At the r2SCAN+rVV10 level, the (010) surface of IrTe3 (Pca21) shows a surface energy of 0.61 J/m^2. At the rev-vdW-DF2 level, GaSb(BO3)2 (R-3, rhombohedral) shows a volume per atom of 10.5 Å3/atom. At the hybrid DFT (HSE06) level, BaAl4SnTe8 (C2) shows a theoretical minimum direct energy gap of 2.47 eV and a theoretical band gap including spin-orbit coupling of 1.97 eV. At the r2SCAN+rVV10 level, the (11-20) facet of Bi2SeS2 (R3m, rhombohedral) shows a surface energy of 0.57 J/m^2. At the r2SCAN+rVV10 level, KNaSb2Se4 (P1) shows a magnetic moment of 0.00 Bohr magnetons per atom. At the DFT (r2SCAN) level, the (111) facet of NaSrCaGeN3 (C2/m, monoclinic) shows a surface energy of 0.90 J/m^2. According to r2SCAN+rVV10, the (010) facet of KMg2BiSe (Cmcm, orthorhombic) has a surface energy of 0.30 J/m^2. At the DFT (r2SCAN) level, SrPtSb (P-6m2, hexagonal) shows a minimum plasma frequency over polarization directions of 2.85 eV, a plasma frequency anisotropy ωp,mid/ωp,max along the principal axes of 1, an α_sol (flat surface) of 51 %, a T_vis (daylight, 10 nm thick film) of 59 %, a plasmonic figure of merit −ε′/ε″ at 633 nm of 0.42 and a spectral reflectance at 633 nm of 50 %. At the derived from AMSET without the carriers' screening of phonons (r2SCAN's bands fitted to HSE06's, with spin-orbit coupling), and from the phonons' Boltzmann equation (r2SCAN+rVV10) level, Pb2SeS (R-3m, rhombohedral) (temperature: 300) shows a p-type zT_max at 600 K with κ_lat extrapolated from 300 K of 0.56. At the phonons at Γ and the response to a field (r2SCAN+rVV10) level, CuCdAuSiTe4 (Pc, monoclinic) shows a relative permittivity εr (static, AMSET input) of 13.4 and an effective polar-optical-phonon (POP) energy of 14 meV. According to hybrid DFT (HSE06), Zn5Ga12O2N14 (Imm2, orthorhombic) (temperature: 300) has a phonon thermal conductivity in the direction of highest conductivity at room temperature from HSE06 Boltzmann transport calculations of 54.16 W/(m·K), a Tr(κL)/3 of the isotope-pure crystal at room temperature from the phonon Boltzmann equation with HSE06 of 42.72 W/(m·K), a relative weight of the four-phonon channel in the scattering of phonons that carry heat, from HSE06-based Boltzmann transport at room temperature of 3.9 %, a cutoff MFP giving half of the total lattice thermal conductivity at room temperature by the BTE with the HSE06 hybrid functional of 283.6 nm, a lattice thermal conductivity along the a axis at room temperature from the Boltzmann transport equation with HSE06 of 54.16 W/(m·K) and a lattice contribution to the thermal conductivity along b at room temperature (Boltzmann transport, HSE06 hybrid functional) of 9.82 W/(m·K). According to DFT (r2SCAN), YAlH6 (R-3m) has a magnetic moment of 0.00 Bohr magnetons per atom.